First-principles data

Calculations on an In atom (neighbours O at 2.11, 2.13, 2.13, 2.19, 2.19 and 2.52 Å; nearest metal Zn at 3.09 Å; 3.36 Å from the defect) at interstitial H (charge 0; as H on metal; nearest metals Zn at 1.7 Å, In at 2.4 Å, Zn at 2.8 Å, In at 2.9 Å and Zn at 3.1 Å) in amorphous ternary oxide containing indium and zinc in a mole ratio of 1 to 2 with r2SCAN meta-GGA (remark: a learned potential made the glass; the structure isn't a minimum in HSE06; this method's Ga and In couplings were 30 to 70% too small in two measured radicals; the isotropic part lacks core polarization; this form is never the stable one in HSE06) yield an A$_{iso}$(¹¹⁵In) of -36.9 MHz, a principal ¹¹⁵In hyperfine coupling constant of least magnitude of -36.0 MHz, a ¹¹⁵In HFCC (intermediate-magnitude principal component) of -36.7 MHz and a strongest principal hyperfine coupling to the indium-115 nucleus of -38.0 MHz.

With LAK on r2SCAN geometries, we obtain for an In atom (neighbours O at 2.14, 2.16, 2.16, 2.17 and 2.27 Å; nearest metal Zn at 3.00 Å; 3.46 Å from the defect) at interstitial H (charge 0; as H on metal; nearest metals Zn at 1.8 Å, Zn at 1.8 Å, In at 2.1 Å, Zn at 2.9 Å and In at 3.5 Å) in amorphous phase of In-Ga-Zn-O with 5:1:6 cation stoichiometry (remark: a learned potential made the glass; the structure isn't a minimum in HSE06; the isotropic part lacks core polarization; this form is never the stable one in HSE06) an A$_{iso}$(¹¹⁵In) of -48.3 MHz, a principal ¹¹⁵In hyperfine coupling constant of least magnitude of -47.9 MHz, a ¹¹⁵In HFCC (intermediate-magnitude principal component) of -48.1 MHz and a strongest principal hyperfine coupling to the indium-115 nucleus of -48.8 MHz.

With LAK on r2SCAN geometries, we obtain for an In atom (neighbours O at 2.11, 2.12, 2.17, 2.17 and 2.21 Å; nearest metal Ga at 3.06 Å; 2.15 Å from the defect) at an O vacancy (charge +1; the missing O was bonded to 1 In and 2 Ga; nearest metals In at 2.1 Å, Ga at 2.2 Å, Ga at 2.4 Å, Ga at 3.2 Å and In at 3.8 Å) in amorphous In-Ga-Zn oxide (In:Ga:Zn = 3:2:1) (remark: not checked against measurements; a learned potential made the glass; the isotropic part lacks core polarization; this form is never the stable one in HSE06) an A$_{iso}$(¹¹⁵In) of 62.0 MHz, a principal ¹¹⁵In hyperfine coupling constant of least magnitude of 56.0 MHz, a ¹¹⁵In HFCC (intermediate-magnitude principal component) of 57.0 MHz and a strongest principal hyperfine coupling to the indium-115 nucleus of 72.0 MHz.

Calculations on an In atom (neighbours O at 2.10, 2.15, 2.18, 2.23, 2.24 and 2.34 Å; nearest metal Ga at 2.98 Å; 4.17 Å from the defect) at interstitial H (charge 0; as H on metal; nearest metals Zn at 1.7 Å, In at 1.9 Å, Ga at 2.8 Å, Zn at 2.8 Å and In at 2.9 Å) in am-InGaZnO$_{4}$ with LAK on r2SCAN geometries (remark: a learned potential made the glass; the structure isn't a minimum in HSE06; the isotropic part lacks core polarization; this form is never the stable one in HSE06) yield an A$_{iso}$(¹¹⁵In) of -40.5 MHz, a principal ¹¹⁵In hyperfine coupling constant of least magnitude of -39.8 MHz, a ¹¹⁵In HFCC (intermediate-magnitude principal component) of -40.3 MHz and a strongest principal hyperfine coupling to the indium-115 nucleus of -41.3 MHz.

With LAK on r2SCAN geometries, we obtain for an In atom (neighbours O at 2.06, 2.10, 2.16, 2.24, 2.27 and 2.36 Å; nearest metal Ga at 3.15 Å; 5.46 Å from the defect) at an O vacancy (charge +1; the missing O was bonded to 1 In and 2 Ga; nearest metals Ga at 1.7 Å, In at 2.1 Å, Ga at 2.3 Å, Ga at 3.2 Å and Ga at 3.7 Å) in amorphous In-Ga-Zn oxide (In:Ga:Zn = 2:3:1) (remark: not checked against measurements; a learned potential made the glass; the isotropic part lacks core polarization; this form is never the stable one in HSE06) an A$_{iso}$(¹¹⁵In) of 45.0 MHz, a principal ¹¹⁵In hyperfine coupling constant of least magnitude of 42.7 MHz, a ¹¹⁵In HFCC (intermediate-magnitude principal component) of 43.0 MHz and a strongest principal hyperfine coupling to the indium-115 nucleus of 49.4 MHz.

With HSE06 on r2SCAN geometries, we obtain for an In atom (neighbours O at 2.02, 2.08, 2.11, 2.14 and 2.57 Å; nearest metal Zn at 3.06 Å; 5.0 Å from the defect) at an O vacancy (charge +1; the missing O was bonded to 2 In and 1 Ga; nearest metals In at 2.1 Å, Ga at 2.5 Å, In at 2.6 Å, Zn at 3.1 Å and In at 4.0 Å) in amorphous phase of In-Ga-Zn-O with 1:1:2 cation stoichiometry (remark: not checked against measurements; a learned potential made the glass; this method's Ga and In couplings were 30 to 70% too small in two measured radicals; the isotropic part lacks core polarization; this form is never the stable one in HSE06) an A$_{iso}$(¹¹⁵In) of 56.3 MHz, a principal ¹¹⁵In hyperfine coupling constant of least magnitude of 54.9 MHz, a ¹¹⁵In HFCC (intermediate-magnitude principal component) of 55.3 MHz and a strongest principal hyperfine coupling to the indium-115 nucleus of 58.6 MHz.

With r2SCAN meta-GGA, we obtain for an In atom (neighbours O at 2.08, 2.11, 2.18, 2.18 and 2.35 Å; H at 2.00 Å; nearest metal Ga at 3.08 Å; 2.0 Å from the defect) at an O vacancy holding two H (charge +1; as two H on metals; the missing O was bonded to 1 In and 3 Ga; nearest metals Ga at 2.1 Å, Ga at 2.3 Å, In at 2.3 Å, Ga at 2.9 Å and In at 3.6 Å) in amorphous ternary oxide containing indium and gallium in a mole ratio of 1 to 5 (remark: a learned potential made the glass; the structure isn't a minimum in HSE06; this method's Ga and In couplings were 30 to 70% too small in two measured radicals; the isotropic part lacks core polarization; this form is never the stable one in HSE06) an A$_{iso}$(¹¹⁵In) of 21.1 MHz, a principal ¹¹⁵In hyperfine coupling constant of least magnitude of 19.1 MHz, a ¹¹⁵In HFCC (intermediate-magnitude principal component) of 19.8 MHz and a strongest principal hyperfine coupling to the indium-115 nucleus of 24.5 MHz.

With r2SCAN meta-GGA, we obtain for an In atom (neighbours O at 2.08, 2.15, 2.17, 2.19, 2.21 and 2.28 Å; nearest metal Ga at 3.00 Å; 4.9 Å from the defect) at an O vacancy (charge +1; the missing O was bonded to 1 In, 1 Ga and 1 Zn; nearest metals Ga at 1.9 Å, In at 2.1 Å, Zn at 2.1 Å, Zn at 3.4 Å and Ga at 3.5 Å) in amorphous In-Ga-Zn oxide (In:Ga:Zn = 1:2:1) (remark: not checked against measurements; a learned potential made the glass; this method's Ga and In couplings were 30 to 70% too small in two measured radicals; the isotropic part lacks core polarization; this form is never the stable one in HSE06) an A$_{iso}$(¹¹⁵In) of 111 MHz, a principal ¹¹⁵In hyperfine coupling constant of least magnitude of 106 MHz, a ¹¹⁵In HFCC (intermediate-magnitude principal component) of 107 MHz and a strongest principal hyperfine coupling to the indium-115 nucleus of 121 MHz.

With LAK on r2SCAN geometries, we obtain for an In atom (neighbours O at 2.06, 2.07, 2.09, 2.21 and 2.31 Å; nearest metal Zn at 2.92 Å; 5.73 Å from the defect) at an O vacancy holding one H (charge 0; as H on metal; the missing O was bonded to 1 In, 1 Ga and 1 Zn; nearest metals Ga at 1.8 Å, Zn at 1.9 Å, In at 2.7 Å, Zn at 3.0 Å and Zn at 3.3 Å) in amorphous phase of In-Ga-Zn-O with 2:1:2 cation stoichiometry (remark: not checked against measurements; a learned potential made the glass; it may ionize in a larger cell; the isotropic part lacks core polarization; this form is never the stable one in HSE06) an A$_{iso}$(¹¹⁵In) of 112 MHz, a principal ¹¹⁵In hyperfine coupling constant of least magnitude of 107 MHz, a ¹¹⁵In HFCC (intermediate-magnitude principal component) of 108 MHz and a strongest principal hyperfine coupling to the indium-115 nucleus of 119 MHz.

With HSE06 on r2SCAN geometries, we obtain for an In atom (neighbours O at 2.15, 2.18, 2.19, 2.23, 2.23 and 2.32 Å; nearest metal Zn at 3.15 Å; 3.06 Å from the defect) at interstitial H (charge 0; as H on metal; nearest metals Zn at 2.0 Å, In at 2.2 Å, Zn at 2.6 Å, In at 2.8 Å and In at 3.1 Å) in amorphous phase of In-Ga-Zn-O with 4:1:1 cation stoichiometry (remark: a learned potential made the glass; the structure isn't a minimum in HSE06; this method's Ga and In couplings were 30 to 70% too small in two measured radicals; the isotropic part lacks core polarization; this form is never the stable one in HSE06) an A$_{iso}$(¹¹⁵In) of -31.7 MHz, a principal ¹¹⁵In hyperfine coupling constant of least magnitude of -30.8 MHz, a ¹¹⁵In HFCC (intermediate-magnitude principal component) of -31.7 MHz and a strongest principal hyperfine coupling to the indium-115 nucleus of -32.4 MHz.

Calculations on an In atom (neighbours O at 2.07, 2.16, 2.20, 2.24, 2.24 and 2.49 Å; nearest metal Zn at 2.89 Å; 3.56 Å from the defect) at interstitial H (charge 0; as H on metal; nearest metals Zn at 1.8 Å, Zn at 1.8 Å, In at 3.6 Å, In at 3.6 Å and Zn at 3.6 Å) in amorphous In-Zn oxide (In:Zn = 1:1) with LAK on r2SCAN geometries (remark: a learned potential made the glass; the isotropic part lacks core polarization; this form is never the stable one in HSE06) yield an A$_{iso}$(¹¹⁵In) of -26.9 MHz, a principal ¹¹⁵In hyperfine coupling constant of least magnitude of -26.4 MHz, a ¹¹⁵In HFCC (intermediate-magnitude principal component) of -26.7 MHz and a strongest principal hyperfine coupling to the indium-115 nucleus of -27.5 MHz.

With r2SCAN meta-GGA, we obtain for an In atom (neighbours O at 2.04, 2.05, 2.09 and 2.24 Å; nearest metal Zn at 2.98 Å; 2.43 Å from the defect) at an O vacancy (charge +1; the missing O was bonded to 4 In; nearest metals In at 2.2 Å, In at 2.3 Å, In at 2.4 Å and In at 2.7 Å) in amorphous phase of In-Ga-Zn-O with 10:1:1 cation stoichiometry (remark: not checked against measurements; a learned potential made the glass; it may ionize in a larger cell; this method's Ga and In couplings were 30 to 70% too small in two measured radicals; the isotropic part lacks core polarization; this form is never the stable one in HSE06) an A$_{iso}$(¹¹⁵In) of 249 MHz, a principal ¹¹⁵In hyperfine coupling constant of least magnitude of 247 MHz, a ¹¹⁵In HFCC (intermediate-magnitude principal component) of 249 MHz and a strongest principal hyperfine coupling to the indium-115 nucleus of 251 MHz.

Calculations on an In atom (neighbours O at 2.03, 2.11, 2.11, 2.21 and 2.23 Å; nearest metal Ga at 2.97 Å; 4.57 Å from the defect) at an O vacancy (charge +1; the missing O was bonded to 2 In and 2 Ga; nearest metals In at 1.8 Å, Ga at 2.0 Å, In at 2.3 Å, Ga at 2.8 Å and Ga at 3.4 Å) in amorphous ternary oxide containing indium and gallium in a mole ratio of 2 to 1 with HSE06 on r2SCAN geometries (remark: not checked against measurements; a learned potential made the glass; it may ionize in a larger cell; this method's Ga and In couplings were 30 to 70% too small in two measured radicals; the isotropic part lacks core polarization; this form is never the stable one in HSE06) yield an A$_{iso}$(¹¹⁵In) of 128 MHz, a principal ¹¹⁵In hyperfine coupling constant of least magnitude of 125 MHz, a ¹¹⁵In HFCC (intermediate-magnitude principal component) of 125 MHz and a strongest principal hyperfine coupling to the indium-115 nucleus of 133 MHz.

With r2SCAN meta-GGA, we obtain for an In atom (neighbours O at 2.08, 2.10, 2.11, 2.11 and 2.32 Å; nearest metal Ga at 3.02 Å; 2.17 Å from the defect) at an O vacancy (charge +1; the missing O was bonded to 4 In; nearest metals In at 2.2 Å, In at 2.3 Å, In at 2.3 Å, Ga at 3.3 Å and Ga at 3.6 Å) in amorphous ternary oxide containing indium and gallium in a mole ratio of 1 to 2 (remark: not checked against measurements; a learned potential made the glass; it may ionize in a larger cell; this method's Ga and In couplings were 30 to 70% too small in two measured radicals; the isotropic part lacks core polarization; this form is never the stable one in HSE06) an A$_{iso}$(¹¹⁵In) of 385 MHz, a principal ¹¹⁵In hyperfine coupling constant of least magnitude of 379 MHz, a ¹¹⁵In HFCC (intermediate-magnitude principal component) of 381 MHz and a strongest principal hyperfine coupling to the indium-115 nucleus of 396 MHz.

Calculations on an In atom (neighbours O at 2.07, 2.11, 2.15, 2.19, 2.28 and 2.54 Å; nearest metal Ga at 3.12 Å; 5.23 Å from the defect) at an O vacancy (charge +1; the missing O was bonded to 3 In; nearest metals In at 2.1 Å, In at 2.3 Å, In at 3.0 Å, Zn at 3.4 Å and Zn at 3.4 Å) in amorphous phase of In-Ga-Zn-O with 3:1:2 cation stoichiometry with LAK on r2SCAN geometries (remark: not checked against measurements; a learned potential made the glass; it may ionize in a larger cell; the isotropic part lacks core polarization; this form is never the stable one in HSE06) yield an A$_{iso}$(¹¹⁵In) of 72.6 MHz, a principal ¹¹⁵In hyperfine coupling constant of least magnitude of 71.1 MHz, a ¹¹⁵In HFCC (intermediate-magnitude principal component) of 71.6 MHz and a strongest principal hyperfine coupling to the indium-115 nucleus of 75.2 MHz.

With LAK on r2SCAN geometries, we obtain for an In atom (neighbours O at 2.04, 2.09, 2.11, 2.26 and 2.28 Å; nearest metal Zn at 3.05 Å; 4.78 Å from the defect) at an O vacancy holding two H (charge +1; as two H on metals; the missing O was bonded to 4 Zn; nearest metals Zn at 1.8 Å, Zn at 1.9 Å, Zn at 2.3 Å, Zn at 2.4 Å and Zn at 3.1 Å) in amorphous ternary oxide containing indium and zinc in a mole ratio of 1 to 5 (remark: a learned potential made the glass; the structure isn't a minimum in HSE06; the isotropic part lacks core polarization; this form is never the stable one in HSE06) an A$_{iso}$(¹¹⁵In) of -37.9 MHz, a principal ¹¹⁵In hyperfine coupling constant of least magnitude of -36.0 MHz, a ¹¹⁵In HFCC (intermediate-magnitude principal component) of -38.5 MHz and a strongest principal hyperfine coupling to the indium-115 nucleus of -39.2 MHz.

Calculations on an In atom (neighbours O at 2.09, 2.13, 2.15, 2.60 and 2.61 Å; nearest metal Zn at 3.04 Å; 2.01 Å from the defect) with the most spin in its sphere at an O vacancy (charge +1; the missing O was bonded to 2 In and 2 Zn; nearest metals Zn at 1.8 Å, Zn at 1.9 Å, In at 2.0 Å, In at 2.4 Å and Ga at 3.7 Å) in amorphous In-Ga-Zn oxide (In:Ga:Zn = 2:1:1) with LAK on r2SCAN geometries (remark: not checked against measurements; a learned potential made the glass; it may ionize in a larger cell; the isotropic part lacks core polarization; this form is never the stable one in HSE06) yield an A$_{iso}$(¹¹⁵In) of 1818 MHz, a principal ¹¹⁵In hyperfine coupling constant of least magnitude of 1774 MHz, a ¹¹⁵In HFCC (intermediate-magnitude principal component) of 1778 MHz and a strongest principal hyperfine coupling to the indium-115 nucleus of 1902 MHz.

With LAK on r2SCAN geometries, we obtain for the metal with the most spin at an O vacancy (charge +1) in amorphous ternary oxide containing indium and gallium in a mole ratio of 1 to 1 (remark: not checked against measurements; a learned potential made the glass; the isotropic part lacks core polarization; such forms are almost never the stable ones; some sites may ionize in a larger cell) an isotropic ¹¹⁵In hyperfine coupling (mean over 12 sites where that is In) of 3603 MHz, an isotropic hyperfine coupling constant (hfcc) of indium-115, minimum for the 12 sites in which that atom is indium of 1949 MHz, an A$_{iso}$(¹¹⁵In) (max. of 12 sites where that metal is In) of 7858 MHz and a scatter (1σ) of the isotropic ¹¹⁵In hyperfine coupling (over 12 sites where that is In) of 2111 MHz.

Calculations on an In atom (neighbours O at 2.11, 2.11, 2.13, 2.21 and 2.28 Å; nearest metal Ga at 3.08 Å; 5.36 Å from the defect) at an O vacancy (charge +1; the missing O was bonded to 3 Ga; nearest metals Ga at 1.8 Å, Ga at 2.4 Å, Ga at 2.8 Å, Ga at 2.9 Å and Ga at 3.1 Å) in amorphous In-Ga-Zn oxide (In:Ga:Zn = 1:4:1) with LAK on r2SCAN geometries (remark: not checked against measurements; a learned potential made the glass; the isotropic part lacks core polarization; this form is never the stable one in HSE06) yield an A$_{iso}$(¹¹⁵In) of 34.4 MHz, a principal ¹¹⁵In hyperfine coupling constant of least magnitude of 32.5 MHz, a ¹¹⁵In HFCC (intermediate-magnitude principal component) of 32.7 MHz and a strongest principal hyperfine coupling to the indium-115 nucleus of 38.2 MHz.

With LAK on r2SCAN geometries, we obtain for an In atom (neighbours O at 2.06, 2.06, 2.12, 2.19 and 2.34 Å; nearest metal Ga at 2.93 Å; 2.27 Å from the defect) at an O vacancy (charge +1; the missing O was bonded to 2 In, 1 Ga and 1 Zn; nearest metals Ga at 1.8 Å, In at 2.3 Å, In at 2.4 Å, Zn at 2.5 Å and Ga at 3.2 Å) in amorphous phase of In-Ga-Zn-O with 2:1:3 cation stoichiometry (remark: not checked against measurements; a learned potential made the glass; it may ionize in a larger cell; the isotropic part lacks core polarization; this form is never the stable one in HSE06) an A$_{iso}$(¹¹⁵In) of 299 MHz, a principal ¹¹⁵In hyperfine coupling constant of least magnitude of 285 MHz, a ¹¹⁵In HFCC (intermediate-magnitude principal component) of 285 MHz and a strongest principal hyperfine coupling to the indium-115 nucleus of 327 MHz.

Calculations on an In atom (neighbours O at 2.10, 2.11, 2.14, 2.17, 2.21 and 2.34 Å; nearest metal Zn at 3.12 Å; 2.91 Å from the defect) at interstitial H (charge 0; as H on metal; nearest metals Zn at 1.8 Å, Zn at 1.9 Å, Zn at 2.4 Å, In at 2.6 Å and In at 2.9 Å) in amorphous In-Zn oxide (In:Zn = 2:1) with LAK on r2SCAN geometries (remark: a learned potential made the glass; the structure isn't a minimum in HSE06; the isotropic part lacks core polarization; this form is never the stable one in HSE06) yield an A$_{iso}$(¹¹⁵In) of -50.3 MHz, a principal ¹¹⁵In hyperfine coupling constant of least magnitude of -48.8 MHz, a ¹¹⁵In HFCC (intermediate-magnitude principal component) of -49.7 MHz and a strongest principal hyperfine coupling to the indium-115 nucleus of -52.6 MHz.

Calculations on an In atom (neighbours O at 2.05, 2.13, 2.13, 2.22 and 2.29 Å; nearest metal Ga at 3.27 Å; 2.25 Å from the defect) at an O vacancy (charge +1; the missing O was bonded to 4 In; nearest metals In at 2.2 Å, In at 2.3 Å, In at 2.3 Å, In at 2.4 Å and In at 3.6 Å) in amorphous In-Ga oxide (In:Ga = 3:1) with r2SCAN meta-GGA (remark: not checked against measurements; a learned potential made the glass; it may ionize in a larger cell; this method's Ga and In couplings were 30 to 70% too small in two measured radicals; the isotropic part lacks core polarization; this form is never the stable one in HSE06) yield an A$_{iso}$(¹¹⁵In) of 548 MHz, a principal ¹¹⁵In hyperfine coupling constant of least magnitude of 528 MHz, a ¹¹⁵In HFCC (intermediate-magnitude principal component) of 531 MHz and a strongest principal hyperfine coupling to the indium-115 nucleus of 585 MHz.

With LAK on r2SCAN geometries, we obtain for an In atom (neighbours O at 2.08, 2.12, 2.14, 2.19 and 2.28 Å; nearest metal Zn at 3.06 Å; 5.3 Å from the defect) at an O vacancy (charge +1; the missing O was bonded to 2 In and 2 Zn; nearest metals In at 2.0 Å, Zn at 2.4 Å, In at 2.5 Å, Zn at 2.7 Å and Zn at 2.8 Å) in amorphous ternary oxide containing indium and zinc in a mole ratio of 1 to 3 (remark: not checked against measurements; a learned potential made the glass; it may ionize in a larger cell; the isotropic part lacks core polarization; this form is never the stable one in HSE06) an A$_{iso}$(¹¹⁵In) of 127 MHz, a principal ¹¹⁵In hyperfine coupling constant of least magnitude of 124 MHz, a ¹¹⁵In HFCC (intermediate-magnitude principal component) of 124 MHz and a strongest principal hyperfine coupling to the indium-115 nucleus of 133 MHz.